DFT results

compound, space group, case, theory, remark, result, lab value
Al4Ta3C6, R-3m, -, PBEsol, -, ρ_calc 8.319 g/cm3; mean NN distance 2.057 Å; lattice parameter along the a axis 3.239 Å; c 47.64 Å; mean bond length between the Ta site and its 6 nearest neighbours 2.261 Å, -
Y2Ni3SbCl, R3m, -, PBE, -, ρ_calc 6.390 g/cm3; mean NN distance 2.512 Å; lattice parameter along the a axis 5.543 Å; mean bond length between the Sb site and its 3 nearest neighbours 2.506 Å, -
iron(II) oxide, P4_2/mmc, -, PBE, not the ground state, ρ_calc 5.759 g/cm3; mean NN distance 1.923 Å; lattice parameter along the a axis 2.807 Å; c 5.258 Å; mean bond length between the Fe site and its 4 nearest neighbours 1.923 Å, "FeO (cubic, Fm-3m): density 5700 kg/m³, or 5.7 g/cm³ (298 K)"
Na2NbSbO6, R-3, "R-3 chemical order, 100% hetero-pairs", PBE, -, ρ_calc 4.380 g/cm3; mean NN distance 2.056 Å; lattice parameter along the a axis 5.410 Å; c 32.00 Å, -
GaVSe4, Cmmm, -, PBEsol, -, ρ_calc 5.617 g/cm3; mean NN distance 2.451 Å; lattice parameter along the a axis 8.267 Å; unit-cell edge length b 8.689 Å; c 3.593 Å; mean bond length between the Se site and its 3 nearest neighbours 2.492 Å, -
ErCoAuB2, I-4m2, -, PBEsol, -, ρ_calc 12.14 g/cm3; mean NN distance 2.179 Å; lattice parameter along the a axis 3.658 Å; c 9.094 Å; mean bond length between the Au site and its 4 nearest neighbours 2.291 Å, -
CuZnO2, Pmma, -, rev-vdW-DF2, -, ρ_calc 5.332 g/cm3; mean NN distance 1.967 Å; lattice parameter along the a axis 5.510 Å; unit-cell edge length b 5.526 Å; c 3.292 Å; mean bond length between the Cu site and its 4 nearest neighbours 1.954 Å, -
Al4Ga2PNAs4, C222, -, PBE, -, ρ_calc 4.032 g/cm3; mean NN distance 2.260 Å; lattice parameter along the a axis 5.483 Å; unit-cell edge length b 16.21 Å; c 5.486 Å; average first-shell bond length around the Al site 2.011 Å, -
MgCdZn3S5, R3m, -, PBE, -, ρ_calc 3.752 g/cm3; mean NN distance 2.389 Å; lattice parameter along the a axis 3.944 Å; c 48.62 Å; mean bond length between the S site and its 4 nearest neighbours 2.422 Å, -
SnGe2Sb2Se6, R3m, -, r2SCAN+rVV10, -, ρ_calc 5.721 g/cm3; mean NN distance 2.737 Å; lattice parameter along the a axis 3.971 Å; c 62.58 Å; average first-shell bond length around the Se site 2.835 Å, -
YGa2N3, P-3m1, -, PBE, -, ρ_calc 6.542 g/cm3; mean NN distance 2.228 Å; lattice parameter along the a axis 3.219 Å; c 7.645 Å; mean bond length between the Ga site and its 6 nearest neighbours 2.211 Å, -
IrNiGeSi, Pmn2_1, -, LDA, -, ρ_calc 10.76 g/cm3; mean NN distance 2.371 Å; lattice parameter along the a axis 3.492 Å; unit-cell edge length b 5.267 Å; c 5.903 Å; mean bond length between the Ir site and its 10 nearest neighbours 2.582 Å, -
PbMgSSe, Pmm2, -, PBE, -, ρ_calc 5.359 g/cm3; mean NN distance 2.671 Å; lattice parameter along the a axis 4.229 Å; unit-cell edge length b 5.652 Å; c 4.440 Å; mean bond length between the Mg site and its 6 nearest neighbours 3.050 Å, -
YPb2BiO6, Fm-3m, -, PBE, -, ρ_calc 8.478 g/cm3; mean NN distance 2.293 Å; lattice parameter along the a axis 8.587 Å; mean bond length between the Y site and its 6 nearest neighbours 2.200 Å, -
TaIrO4, Pmmm, -, r²SCAN, -, ρ_calc 10.64 g/cm3; mean NN distance 2.001 Å; lattice parameter along the a axis 3.129 Å; unit-cell edge length b 6.581 Å; c 6.625 Å; mean bond length between the Ir site and its 6 nearest neighbours 2.035 Å, -
Ga5AlNSb5, Cm, -, PBE, -, ρ_calc 5.216 g/cm3; mean NN distance 2.451 Å; lattice parameter along the a axis 15.74 Å; unit-cell edge length b 4.221 Å; c 9.964 Å; β angle of the conventional unit cell 106.2 degrees, -
TiBrCl, F-43m, -, PBE, -, ρ_calc 4.001 g/cm3; mean NN distance 2.802 Å, -
Fe3GaB, Pm-3m, spins alternating (111) planes, PBEsol, -, ρ_calc 7.577 g/cm3; mean NN distance 2.044 Å, -
Cs2AgYBr6, P4/mmm, "P4/mmm chemical order, 33% hetero-pairs", PBEsol, -, ρ_calc 4.422 g/cm3; mean NN distance 2.916 Å, -
TiNbCo4, F-43m, -, PBE, -, ρ_calc 8.401 g/cm3; mean NN distance 2.488 Å; lattice parameter along the a axis 6.677 Å; mean bond length between the Nb site and its 16 nearest neighbours 2.800 Å, -
CdP2O6, C2/m, -, PBEsol, -, ρ_calc 4.918 g/cm3; mean NN distance 1.710 Å; lattice parameter along the a axis 8.560 Å; unit-cell edge length b 3.484 Å; c 6.841 Å; β angle of the conventional unit cell 116.5 degrees, "CdP2O6 (orthorhombic, P212121): density 3.88 g/cm³ (X-ray diffraction)"
CuScSbCl, R3m, -, PBE+D3(BJ), -, ρ_calc 5.094 g/cm3; mean NN distance 2.624 Å; lattice parameter along the a axis 3.421 Å; c 25.63 Å; mean bond length between the Sb site and its 4 nearest neighbours 2.881 Å, -
MgZnPI, P3m1, -, PBEsol, -, ρ_calc 3.698 g/cm3; mean NN distance 2.441 Å; lattice parameter along the a axis 4.275 Å; c 7.025 Å; mean bond length between the P site and its 4 nearest neighbours 2.411 Å, -
Pb7Sn, P3m1, -, PBEsol, -, ρ_calc 8.063 g/cm3; mean NN distance 2.950 Å; lattice parameter along the a axis 4.829 Å; c 16.00 Å; mean bond length between the Pb site and its 4 nearest neighbours 2.978 Å, -